Calculated properties

zinc blende GaP (space group #216), P self-interstitial, total magnetic moment 0 μB for q = +1 and 1 μB for q = 0, metastable configuration at q = 0 by DFT (r2SCAN) (remark: this method missed its lab check) → (+/0) donor level above the valence band 1.34 eV, donor ionization energy (+/0) 0.51 eV
zinc blende SiGe (space group #216), defect pair of a substitutional P impurity at the Si site and a Si vacancy, chemically ordered alloy, total spin moment of 1 μ_B in the 0 charge state and 2 μ_B in the -1 charge state by DFT (r2SCAN) (remark: the spin is unsure; the same atoms are lower as another defect; this method missed its lab check) → acceptor ionization energy (0/-) 0.31 eV, (0/-) acceptor level below the conduction band 0.46 eV
Mg3CdTe4 (space group #215), Si in an interstitial position, atomically ordered alloy by hybrid DFT (HSE06) (remark: a lower state may be missing; the guest may have taken a host atom's site; spin-orbit coupling matters here, and is left out; the host's gap may be too narrow; this method missed its lab check) → (4+/2+) transition level above the valence band 0.36 eV, (4+/2+) transition level below the conduction band 2.39 eV
diamond-cubic Ge (space group Fd-3m), vacancy of Ge next to a vacancy of Ge, net spin 2 μB at charge -2 and 1 μB at charge -3 by HISS (remark: the spin is unsure; this method missed its lab check) → (2-/3-) triple acceptor level above the valence band 0.67 eV, (2-/3-) triple acceptor level below the conduction band 0.39 eV
wurtzite ZnO (space group P63mc), Ru on Zn's site, net spin 1 μB at charge +3 and 0 μB at charge +2 by DD-r2SCAN → (3+/2+) triple donor level above the valence band 0.60 eV, (3+/2+) triple donor level below the conduction band 2.75 eV
zinc blende AlSb, substitutional Ba impurity at the Al site by G0W0 from r2SCAN + r2SCAN+rVV10 relaxation energies (remark: not converged with the cell's size; spin-orbit coupling matters here, and is left out; not checked against measurements) → (+/0) donor level above the valence band 0.51 eV
cubic Dy2O3, substitutional Pt impurity at the Dy site, 24d site, 6-fold O coordination, mean distance 2.28 Å by r2SCAN with HSE06 band edges (remark: spin-orbit coupling matters here, and is left out; less sure for a partly filled d or f shell; a charge may not be stable; the host's gap may be too narrow) → (+/0) donor level above the valence band 2.59 eV, donor ionization energy (+/0) 2.86 eV, acceptor ionization energy (0/-) 2.61 eV, (0/-) acceptor level below the conduction band 2.84 eV
B1 PbS, Ru in an interstitial position by r2SCAN+rVV10 with HSE06 band edges (remark: a lower state may be missing; spin-orbit coupling matters here, and is left out; less sure for a partly filled d or f shell; a charge may not be stable; this method missed its lab check) → (3+/2+) triple donor level above the valence band 0.23 eV, (3+/2+) triple donor level below the conduction band 0.57 eV
Zn2SnO4 (space group #91), As in an interstitial position by r2SCAN with HSE06 band edges (remark: a lower state may be missing; the guest may have taken a host atom's site; an unsure finite-size correction; the host's gap may be too narrow) → (5+/3+) transition level above the valence band 1.59 eV, (5+/3+) transition level below the conduction band 1.68 eV
cubic ZnS, antisite S on the Zn sublattice, spin state with total moment 0 μB for defect charge 0 and 1 μB for defect charge -1 by DFT (r2SCAN) (remark: this method missed its lab check) → acceptor ionization energy (0/-) 1.49 eV, (0/-) acceptor level below the conduction band 1.22 eV
baddeleyite-type HfO2, defect pair of a substitutional Sr impurity at the Hf site and an O vacancy, most stable configuration of each charge state by DD-r2SCAN (remark: not checked against measurements) → acceptor ionization energy (0/-) 4.78 eV, pressure coefficient of the energy separation from the VBM up to the (0/-1) level 3 meV/GPa, rate of change with pressure of E_C − E_T for the (0/-1) level 5 meV/GPa
an extra Mo atom in amorphous Na2Si2O5, mean over cells' lowest sites by PBEsol on r2SCAN geometries (remark: not checked against measurements; a learned potential made the glass; this method may prefer other sites) → (+/0) donor level above the valence band 2.48 eV
c-Si, defect pair of substitutional Zn and substitutional Zn, spin state with total moment 1 μB for defect charge -1 and 0 μB for defect charge -2 by DD-r2SCAN → (-/2-) double acceptor level above the valence band 0.58 eV, (-/2-) double acceptor level below the conduction band 0.57 eV
alpha-quartz GeO2, defect pair of a substitutional F impurity at the O site and a substitutional F impurity at the O site, most stable configuration of each charge state by DFT (r2SCAN) (remark: the pair may not be bound; its two charges lie on unlike sites or axes; one charge would lose its carrier to a band; not checked against measurements) → (0/2-) transition level above the valence band 4.38 eV, pressure coefficient of the energy separation from the VBM up to the (0/-2) level -13 meV/GPa, rate of change with pressure of E_C − E_T for the (0/-2) level 55 meV/GPa
Si2CN4 (space group Aea2), interstitial Cr by DD-RSH-CAM (remark: a lower state may be missing; less sure for a partly filled d or f shell; this method missed its lab check) → (2+/+) double donor level above the valence band 3.56 eV, (2+/+) double donor level below the conduction band 3.90 eV, (+/0) donor level above the valence band 4.62 eV, donor ionization energy (+/0) 2.83 eV, (0/2-) transition level above the valence band 5.75 eV, (0/2-) transition level below the conduction band 1.71 eV
2H-MoS2 (space group P63/mmc), vacancy of S, net spin 0 μB at charge 0 and 1 μB at charge -1 by hybrid DFT (HSE06) (remark: may be a broken-symmetry spin state) → acceptor ionization energy (0/-) 0.74 eV, (0/-) acceptor level below the conduction band 0.60 eV
hexagonal La2O3, substitutional C impurity at the O site, spin state with total moment 1 μB for defect charge -1 and 0 μB for defect charge -2 by HISS (remark: this method missed its lab check) → (-/2-) double acceptor level above the valence band 4.37 eV, (-/2-) double acceptor level below the conduction band 1.53 eV
zinc-blende GaAs (space group F-43m), Ga on As's site next to interstitial H, in its lowest form at each charge by hybrid DFT (HSE06) (remark: the spin is unsure) → (+/0) donor level above the valence band 0.21 eV, pressure coefficient of the energy separation from the VBM up to the (+1/0) level -24 meV/GPa, rate of change with pressure of E_C − E_T for the (+1/0) level 142 meV/GPa
HfZrO4 (space group #7), substitutional Ti impurity at the Hf site, spin state with total moment 0 μB for defect charge 0 and 1 μB for defect charge -1 by HISS (remark: this method missed its lab check) → acceptor ionization energy (0/-) 3.89 eV, (0/-) acceptor level below the conduction band 2.61 eV
paired Fe_W and O_Se substitutionals at adjacent sites in free-standing monolayer 2H-WSe2 by rev-vdW-DF2 (remark: its spin or shape changed in this method; such values missed their lab check) → (+/0) donor level above the valence band 0.24 eV, donor ionization energy (+/0) 1.36 eV, charge-state transition energy E(+1/0) on the absolute vacuum scale -5.07 eV
YAG (Y3Al5O12) (space group #230), substitutional Co impurity at the Y site by r2SCAN with HSE06 band edges (remark: less sure for a partly filled d or f shell; the carriers may be the host's own; a charge may not be stable; the host's gap may be too narrow; this method missed its lab check) → (2+/+) double donor level above the valence band 0.57 eV, (2+/+) double donor level below the conduction band 5.69 eV
ZnTe (space group F-43m), Pt on Zn's site by hybrid DFT (HSE06) (remark: spin-orbit coupling matters here, and is left out; less sure for a partly filled d or f shell) → (+/0) donor level above the valence band 0.17 eV, donor ionization energy (+/0) 2.15 eV, acceptor ionization energy (0/-) 0.97 eV, (0/-) acceptor level below the conduction band 1.35 eV, (-/2-) double acceptor level above the valence band 1.75 eV, (-/2-) double acceptor level below the conduction band 0.57 eV
wurtzite GaN, defect pair of a substitutional Ca impurity at the Ga site and a Ga vacancy, spin state with total moment 2 μB for defect charge -2 and 1 μB for defect charge -3 by DFT (r2SCAN) (remark: one charge is never the lowest (negative U); the pair isn't bound at some charges; this method missed its lab check) → (2-/3-) triple acceptor level above the valence band 1.59 eV, (2-/3-) triple acceptor level below the conduction band 0.77 eV
luzonite Ga3AlAs4 (space group #215), substitutional Sr impurity at the Al site, atomically ordered alloy by DD-RSH-CAM (remark: a lower state may be missing; this method missed its lab check) → acceptor ionization energy (0/-) 0.52 eV, (0/-) acceptor level below the conduction band 1.37 eV
α-Al2O3 (space group #167), defect pair of a substitutional C impurity at the Al site and an O vacancy, spin state with total moment 2 μB for defect charge -1 and 1 μB for defect charge -2 by DD-r2SCAN (remark: the same atoms are lower as another defect; it has rearranged away from the named sites) → (-/2-) double acceptor level above the valence band 5.79 eV, (-/2-) double acceptor level below the conduction band 4.36 eV
β-Ga2O3 (space group #12), substitutional Be impurity at the Ga site, on Ga bonded to 4 O at 1.84 Å on average, magnetization 2 μB per cell at charge +1 and 1 μB per cell at charge 0 by HISS (remark: the same atoms are lower as another defect; this method missed its lab check) → (+/0) donor level above the valence band 1.12 eV, donor ionization energy (+/0) 4.27 eV
Ga3AlP4 (space group #215), substitutional Ir impurity at the Ga site, atomically ordered alloy by hybrid DFT (HSE06) (remark: spin-orbit coupling matters here, and is left out; less sure for a partly filled d or f shell; a lower state may be missing) → (+/0) donor level above the valence band 0.68 eV, donor ionization energy (+/0) 1.60 eV, acceptor ionization energy (0/-) 1.33 eV, (0/-) acceptor level below the conduction band 0.95 eV
CH_S substitutional complex in monolayer 1T-PtS2 without substrate by dielectric-dependent range-separated hybrid r2SCAN (remark: such values missed their lab check) → (+/0) donor level above the valence band 0.42 eV, donor ionization energy (+/0) 2.74 eV, charge-state transition energy E(+1/0) on the absolute vacuum scale -6.84 eV, acceptor ionization energy (0/-) 1.39 eV, (0/-) acceptor level below the conduction band 1.77 eV, charge-state transition energy E(0/-1) on the absolute vacuum scale -5.87 eV
C substituting for an outer N atom in free-standing monolayer WSi2N4 by hybrid DFT (HSE06) (remark: a shallow level, mostly set by the cell's size; depends on the cell's size; such values missed their lab check) → acceptor ionization energy (0/-) 0.45 eV, (0/-) acceptor level below the conduction band 2.19 eV, charge-state transition energy E(0/-1) on the absolute vacuum scale -5.03 eV
m-ZrO2, substitutional Sr impurity at the Zr site, spin state with total moment 1 μB for defect charge -1 and 0 μB for defect charge -2 by HISS (remark: one charge is never the lowest (negative U); this method missed its lab check) → (-/2-) double acceptor level above the valence band 1.54 eV, (-/2-) double acceptor level below the conduction band 4.60 eV
cubic BN, Ag in an interstitial position by hybrid DFT (HSE06) (remark: a lower state may be missing; not converged with the cell's size; less sure for a partly filled d or f shell; a charge may not be stable; the host's gap may be too narrow; the guest may have taken a host atom's site; this method missed its lab check) → (-/3-) transition level above the valence band 5.67 eV, (-/3-) transition level below the conduction band 0.12 eV
α-quartz SiO2, defect pair of a substitutional As impurity at the Si site and a substitutional C impurity at the O site, spin state with total moment 1 μB for defect charge +2 and 0 μB for defect charge +1 by DD-r2SCAN (remark: it has rearranged away from the named sites; the same atoms are lower as another defect) → (2+/+) double donor level above the valence band 2.50 eV, (2+/+) double donor level below the conduction band 8.08 eV